DFT results

Within PBEsol+DMFT, the (10-10) surface of Mn2AlO6 in P-31m (8.1 Å film) is found to have a largest long-lived d-shell local moment in the paramagnetic state of 2.831 μ_B and a largest instantaneous d-shell moment m_inst of 3.062 μ_B. Within MACE-MPA-0 (machine-learned potential), Ti2Au3 in P4/nmm is found to have a Hill shear modulus of 58.10 GPa, a modulus of elasticity (Hill average) of 155.5 GPa, an elastic stiffness constant C11 of 192.6 GPa, an elastic stiffness constant C12 of 152.8 GPa, an elastic stiffness constant C13 of 128.0 GPa and an elastic stiffness constant C33 of 242.0 GPa. Within MACE-MPA-0 (machine-learned potential), a Sc3Ni2Ga(110) slab in P4/mmm (film thickness 6.7 Å) is found to have a γ_surf of 1.18 J m-2. a HfNbSn(001) slab in I4/mmm (film thickness 7.6 Å) was studied in BEEF-vdW, where its mean density of states in a window of roughly ±0.2 eV centred on E_F equals 0.619 states/eV per atom. A neutral Te vacancy (V_{Te}) (site 3 of 3) in ordered PbSe0.375Te0.625 in Pmm2 (vs. pure elements, 32 atoms/cell) was studied in hybrid DFT (HSE06), where its formation enthalpy equals 2.34 eV. Within r2SCAN+SOC, SrIr2Ge2 in I4/mmm is found to have a mean density of states in a window of roughly ±0.2 eV centred on E_F of 0.242 states/eV per atom. Within DFT (r2SCAN), a Ca2Ir2InSn3(010) slab in Cm (film thickness 4.3 Å) is found to have a mean density of states in a window of roughly ±0.2 eV centred on E_F of 0.557 states/eV per atom. A neutral Te vacancy (site 3 of 9) in InSb5Te9 in P3m1 (45-atom cell) was studied in B3LYP, where its theoretical largest spacing between adjacent energy levels near the Fermi level equals 0.822 eV and its theoretical E_LUMO − E_HOMO equals 0.822 eV. Within DFT (r2SCAN), an In2Al(001) slab in C2/c (film thickness 13.3 Å) is found to have a mean nearest-neighbour (NN) spacing of 2.882 Å, a film thickness (nucleus to nucleus) of 11.82 Å and a closest atom–atom distance of 2.731 Å. Within SOGGA, MgLa2Au3Ga4 in P-4m2 is found to have a mean density of states in a window of roughly ±0.4 eV centred on E_F of 0.520 states/eV per atom. Within DFT (r2SCAN), Al at the In position (Al_{In}) (12-fold site) in Ca3In4Ge2 in P31m (1 in every 12 substituted) is found to have a substitutional energy of 0.24 eV. Ta substituting for Ti (site 2 of 3) in Li2Ti6O13 in C2/m (1 in 12) was studied in SevenNet-l3i5+D3(BJ) (machine-learned potential), where its substitutional energy equals 0.71 eV.